Calculated properties

Compound & System & Method & Remark & Result \\
\hline
amorphous HfO$_{2}$ surface bearing 6.7 OH groups per nm² & reaction HfCp2Cl2 → Hf(C5H5)2Cl* + Cl* (HfCp2Cl2 = dichlorobis(cyclopentadienyl)hafnium), 1.19 nm² of surface per supercell & HSE06-D3(BJ)//r2SCAN+rVV10 & not checked against measurements; one patch of a glass that a learned potential made & reaction energy (from the separated reactants to the adsorbed products) -1.69 eV \\
reaction cyclo[CH2CHCHCHCHCH]* → C6H6* + H* on Rh(111) precovered with 7.9 CO per nm² & slab area 1.01 × 10⁻¹⁴ cm² per cell & RPBE//rev-vdW-DF2 & not checked against measurements & reaction energy (each species adsorbed separately) -0.49 eV \\
the reaction RuCl2(CO)2* → RuCl2(CO)* + CO* on Ru(0001) precovered with 5.9 Cl per nm² & 1.02 nm² cell & rev-vdW-DF2 & this method puts whole depositions too far uphill; an adsorbed state may be short-lived & reaction energy (each species adsorbed separately) -0.39 eV \\
the reaction Ir(PF3)2* → Ir(PF3)* + PF3* on Ir(111) & - & RPBE//rev-vdW-DF2 & this method puts whole depositions too far uphill & reaction energy (each species adsorbed separately) 0.07 eV \\
reaction MoH2(Cp)* → MoH2* + (Cp)* on Mo/N-terminated β-Mo2N(001) & - & optB88-vdW//rev-vdW-DF2 & this method puts whole depositions too far uphill & reaction energy (each species adsorbed separately) 0.59 eV \\
the reaction Ti(NH3)Cl2* → TiCl2* + NH3* on N/Ti-terminated TiN(100) & - & optB88-vdW//rev-vdW-DF2 & this method puts whole depositions too far uphill & reaction energy (each species adsorbed separately) 0.05 eV \\
otherwise uncovered germanium (001) surface with 2×1 periodicity & reaction C2H5* → H* + C2H4(g) (β-hydride elimination; the group's β H atom goes to a surface Ge atom that is two bonds from its site) at the two atoms of one dimer (Ge-C2H5 and Ge-H), slab model with a 2.56 nm² lateral cell & rev-vdW-DF2//r2SCAN+rVV10 & not checked against measurements & reaction energy (to the separated products) 1.76 eV; reaction energy (to the adsorbed products, before desorption) 1.24 eV; desorption energy of the gaseous product 0.51 eV \\
CH$_{3}$OH(ad) → CH$_{2}$OH(ad) + H(ad) on Cp/Mo(110) (Cp precoverage 2.3 × 10¹⁴ cm⁻²) & slab area 1.75 × 10⁻¹⁴ cm² per cell & r2SCAN+rVV10//rev-vdW-DF2 & not checked against measurements & reaction energy (each species adsorbed separately) -0.65 eV \\
transfer of N(CH$_{3}$)$_{2}$ from adsorbed Ta(N(CH$_{3}$)$_{2}$) onto the Al-terminated Al$_{3}$Ta(110) surface leaving Ta as an adatom & - & RPBE//rev-vdW-DF2 & this method puts whole depositions too far uphill & reaction energy (each species adsorbed separately) 0.72 eV \\
dissociation of adsorbed CH$_{3}$CH$_{2}$OH into adsorbed CH$_{3}$CH$_{2}$O and H on Ni(111) & - & r2SCAN+rVV10//rev-vdW-DF2 & not checked against measurements & reaction energy (each species adsorbed separately) -0.87 eV \\
AlF* + H* → Al* + HF* on Al/Rh-terminated RhAl(110) & - & r2SCAN+rVV10//rev-vdW-DF2 & this method puts whole depositions too far uphill & reaction energy (each species adsorbed separately) 2.75 eV \\
SiO$_{2}$(101) (α-cristobalite, 4.9 Si-H/nm²) & reaction Si-H* + MoOCl4 → Si-Cl* + MoHOCl3, 1.63 nm² of surface per supercell & optB88-vdW//r2SCAN+rVV10 & not checked against measurements & reaction energy (from the separated reactants to the adsorbed products) -0.65 eV; reaction energy (from the separated reactants to the separated products) -0.24 eV; desorption energy of the gaseous product 0.41 eV \\
β-Si3N4(0001) with 6.0 Si-H and 6.0 NH per nm² & reaction Si-H* + SiMe3(NMe2) → Si-NMe2* + SiHMe3 (SiMe3(NMe2) = (dimethylamino)trimethylsilane), 1.50 nm² cell & optB88-vdW//r2SCAN+rVV10 & not checked against measurements & reaction energy (from the separated reactants to the adsorbed products) -0.70 eV; reaction energy (from the separated reactants to the separated products) -0.18 eV; desorption energy of the gaseous product 0.52 eV \\
loss of one Cl atom from adsorbed MoOCl$_{2}$ to the surface, forming MoOCl* and Cl*, on Si-terminated Mo$_{5}$Si$_{3}$(110) & - & RPBE//rev-vdW-DF2 & this method puts whole depositions too far uphill & reaction energy (each species adsorbed separately) -0.17 eV \\
hydroxylated hexagonal La$_{2}$O$_{3}$(0001) (10.0 OH/nm²) & reaction BuSH → SBu* + H* (by S-H scission; BuSH = butanethiol), 1.20 nm² of surface per supercell & rev-vdW-DF2//r2SCAN+rVV10 & not checked against measurements; the slab has a lower form; the surface has many forms, and lower ones may exist & reaction energy (from the separated reactants to the adsorbed products) -1.10 eV \\
the reaction C2H4* + O* → CH2CH* + OH* on W(110) & - & rev-vdW-DF2 & not checked against measurements & reaction energy (each species adsorbed separately) 0.64 eV \\
Mo(C$_{6}$H$_{6}$)$_{2}$* → Mo(C$_{6}$H$_{6}$)* + C$_{6}$H$_{6}$* on Si-terminated Mo$_{3}$Si(110) & - & r2SCAN+rVV10//rev-vdW-DF2 & this method puts whole depositions too far uphill & reaction energy (each species adsorbed separately) -2.22 eV \\
amorphous Si$_{2}$N$_{2}$O (1.7 NH$_{2}$/nm², 3.4 OH/nm², 3.4 NH/nm²) & reaction N-H* + SiMe3(NMe2) → N-SiMe3* + HNMe2 (SiMe3(NMe2) = (dimethylamino)trimethylsilane), 1.18 nm² of surface per supercell & ωB97M-V//r2SCAN+rVV10 & not checked against measurements; its edge-sharing tetrahedra may be unusually reactive; one patch of a glass that a learned potential made; the slab has a lower form & reaction energy (from the separated reactants to the adsorbed products) -0.87 eV; reaction energy (from the separated reactants to the separated products) -0.52 eV; desorption energy of the gaseous product 0.35 eV \\
H elimination from adsorbed cyclo[CH(SiH)CHCHCHCH] to adsorbed cyclo[CH(Si)CHCHCHCH] plus adsorbed H on the Si-terminated CoSi$_{2}$(111) surface & - & optB88-vdW//rev-vdW-DF2 & not checked against measurements & reaction energy (each species adsorbed separately) -0.01 eV \\
a-WO$_{3}$ surface (4.1 OH nm⁻²) representing the native oxide of tungsten & reaction O-[C5H13O2Si]* + Hf(NMe2)4 → O-Hf(NMe2)3* + [C5H13O2Si]NMe2 (Hf(NMe2)4 = tetrakis(dimethylamido)hafnium) at a full inhibitor layer of trimethoxy(propyl)silane (bound by Si(nPr)(OMe)3 + H* → SiC5H13O2* + CH4O; 2.0 per nm²), 1.46 nm² of surface per supercell & rev-vdW-DF2//r2SCAN+rVV10 & not checked against measurements; one patch of a glass that a learned potential made & reaction energy (from the separated reactants to the separated products) -0.20 eV \\
SiI$_{3}$ transfer from adsorbed cyclo[C(CH$_{2}$CH$_{3}$)(SiI$_{3}$)CHCHCHCH] to the Si-terminated IrSi(011) surface (axes b < a < c) to leave adsorbed EtCp & - & RPBE//rev-vdW-DF2 & not checked against measurements & reaction energy (each species adsorbed separately) -1.22 eV \\
the reaction CHCHCHCHC* → CHCHCHC* + CH* on Si-terminated TiSi(210) (axes b < c < a) & - & optB88-vdW//rev-vdW-DF2 & not checked against measurements & reaction energy (each species adsorbed separately) 0.01 eV \\
reaction Ti(N(CH3)2)2Cl2* + H* → Ti(N(CH3)2)2Cl* + HCl* on Al-terminated Al3Ti(110) & - & optB88-vdW//rev-vdW-DF2 & this method puts whole depositions too far uphill & reaction energy (each species adsorbed separately) 1.51 eV \\
amorphous TiO2 with 4.1 OH per nm² & reaction O-H* + Ru(EtCp)2 → O-Ru(EtCp)* + EtCpH (Ru(EtCp)2 = bis(ethylcyclopentadienyl)ruthenium) at a full inhibitor layer of 3-hexyne (bound by hexyne + H* → C6H11*; 2.7 per nm²), 1.46 nm² cell & r2SCAN+rVV10 & not checked against measurements; one patch of a glass that a learned potential made; the separated products may be too high & reaction energy (from the separated reactants to the separated products) 2.12 eV \\
reaction CoCp(CO)2* → CoCp(CO)* + CO* on Co/Si-terminated CoSi(100) & - & rev-vdW-DF2 & this method puts whole depositions too far uphill & reaction energy (each species adsorbed separately) -1.27 eV \\
Al(C$_{2}$H$_{5}$)$_{3}$* → Al(C$_{2}$H$_{5}$)$_{2}$* + C$_{2}$H$_{5}$* on Al-terminated RuAl(100) & - & rev-vdW-DF2 & this method puts whole depositions too far uphill & reaction energy (each species adsorbed separately) 0.29 eV \\
the reaction SiHOCH(CH2N(CH3)2)(CH3)* → dmap* + SiH* on Ni/Si-terminated NiSi(010) (axes b < a < c) & dmap: 1-dimethylamino-2-propoxide & optB88-vdW//rev-vdW-DF2 & not checked against measurements & reaction energy (each species adsorbed separately) -0.40 eV \\
loss of one Cl atom from adsorbed SiClI$_{2}$ to the surface, forming SiI$_{2}$* and Cl*, on Si-terminated NbSi$_{2}$(10$\bar{1}$2) & - & r2SCAN+rVV10//rev-vdW-DF2 & not checked against measurements; the surface itself rearranges & reaction energy (each species adsorbed separately) -0.70 eV \\
reaction Ir(acac)(CO)* → Ir(CO)* + acac* on Al/Ir-terminated IrAl(110) & acac: acetylacetonate & optB88-vdW//rev-vdW-DF2 & this method puts whole depositions too far uphill & reaction energy (each species adsorbed separately) -0.01 eV \\
reaction Co(CH3C(O)CHC(CH2)O)(acac)2* → Co(acac)2* + CH3C(O)CHC(CH2)O* on Al/Co-terminated CoAl(110) & acac: acetylacetonate & optB88-vdW//rev-vdW-DF2 & this method puts whole depositions too far uphill; close to its periodic image, so may depend on the cell's size & reaction energy (each species adsorbed separately) -0.51 eV \\
the reaction CCHCHCHCCC* → CCHCHCHC* + C2* on Al/Ni-terminated NiAl(110) & - & rev-vdW-DF2 & not checked against measurements & reaction energy (each species adsorbed separately) -0.13 eV \\
amorphous SiO2 with one OH group to six Si (modelled as Si36O75H6) & reaction Si-OH + NH3 → Si-NH2 + H2O of one molecule with one Si-OH bond, at one 1.61 Å bond picked as typical, with the attacked Si bonded to 4 O, and the leaving O to 1 H and 1 Si at an angle of 125° to the bond & r2SCAN on r2SCAN+rVV10 geometries & the same calculation in r2SCAN+rVV10 missed its lab check on reaction energies; the glass is a bond-switching model & reaction energy (from the free gas and the empty glass, with the by-product removed to the gas, negative if favourable) 0.56 eV \\